DFT results

Compound & Symmetry & Case & Functional & net spin magnetization integrated over the cell [μB] & Maximum local spin moment [μB] \\
\hline
VBaF$_6$ & R-3m, #166 & In atom occupying a vanadium lattice site, 25% In doping & r²SCAN & 2 & 0.597 \\